First-principles data

As1 Cd2 Cs1 Rb1 Sb1 in P1 / PET-OMAD-S (machine-learned potential) / polycrystalline transverse sound velocity: 1.489 km s⁻¹ / Debye temperature (elastic): 154.9 K
Hg1 S1 Se1 Zn1 in P6<sub>3</sub>mc / HSE / unit-cell parameter a: 4.108 Å / length of lattice vector c: 13.42 Å / crystallographic density D<sub>x</sub>: 6.385 g/cm³ / ⟨d<sub>NN</sub>⟩: 2.430 Å
CuPtNi2Al2 in Amm2 / EAM (force field) / G<sub>Hill</sub>: 34.34 GPa / Hill-averaged Young's modulus: 93.62 GPa / isotropic Poisson ratio (VRH): 0.363 / polycrystalline P-wave velocity: 4.217 km s⁻¹ / polycrystalline transverse sound velocity: 1.955 km s⁻¹ / Debye temperature (elastic): 277.1 K
Cu1 Sb3 Sn2 in Cm, -0.5% biaxial strain in the (001) plane / PET-OMat-S (machine-learned potential) / average volume per atom: 32.4 Å³ per atom
MAX-phase niobium gallium carbide / PBEsol+DMFT / max. long-lived d moment (PM state): 0.094 μB / largest instantaneous d-shell magnetic moment: 1.695 μB / m*/m<sub>band</sub>: 1.081
Ir2 Nb5 Ta1 in P-4m2 / SevenNet-l3i5 (machine-learned potential) / G<sub>Hill</sub>: 43.64 GPa / Hill-averaged Young's modulus: 123.2 GPa / elastic stiffness coefficient c<sub>11</sub>: 304.3 GPa / elastic stiffness coefficient c<sub>12</sub>: 196.9 GPa / elastic stiffness coefficient c<sub>13</sub>: 195.1 GPa / elastic stiffness coefficient c<sub>33</sub>: 290.6 GPa
Co3 Ni4 Pd1 in C2/m, +2% biaxial strain in the (100) plane / AM05 / near-Fermi-level density of states (DOS, window half-width ≈ 0.2 eV): 1.232 states/eV per atom / near-E<sub>F</sub> spin polarization: -74.25 % / maximum atom-resolved spin moment: 1.735 μB
Fe2 In1 S2 in I4/mmm / HSE / near-Fermi-level density of states (DOS, window half-width ≈ 0.2 eV): 0.197 states/eV per atom
Fe2 Nb1 V3 in P4/mmm / r2SCAN+rVV10 (remark: doubtful) / near-Fermi-level density of states (DOS, window half-width ≈ 0.2 eV): 0.791 states/eV per atom / near-E<sub>F</sub> spin polarization: 22.02 % / maximum atom-resolved spin moment: 2.491 μB
Zn4SeTe2S in Cm, +1.6% uniaxial strain along [001], other dimensions held / r²SCAN / directional harmonic mean hole mass ⟨1/m<sub>h</sub>*⟩⁻¹: 0.322 m0 / E<sub>strain</sub>: 1.671 meV per atom / uniaxial normal stress (compression negative): 1.452 GPa
Al1 Ga6 P1 Sb6 in Imm2 / optB86b-vdW (remark: doubtful: it includes the strain energy of another functional's geometry) / formation energy: -0.16 eV/atom
Hf3 O8 Sn1 in Cmmm / HSE / conduction-band effective mass: 0.64 m0
Nb2 Rh1 Ta3 in P4/mmm / PBEsol+DMFT / max. long-lived d moment (PM state): 0.074 μB / largest instantaneous d-shell magnetic moment: 1.723 μB / m*/m<sub>band</sub>: 1.055
Co3AlCu2 in Amm2 / EAM (force field) / minimum optical phonon frequency ω<sub>min</sub> at the Γ point (imaginary modes negative): 137.5 1/cm
S2 Se6 Sn3 V1 in P2/m / rMGGAC (remark: doubtful: the run may have ended in a false, metastable or unconverged electronic or spin state) / magnetic moment: 0.10 Bohr magnetons per atom
corundum-type Mg<sub>4</sub>Ta<sub>2</sub>O<sub>9</sub> in P-3c1, -0.75% biaxial strain in the (0001) plane / B3LYP / theoretical band gap E<sub>g</sub>: 6.35 eV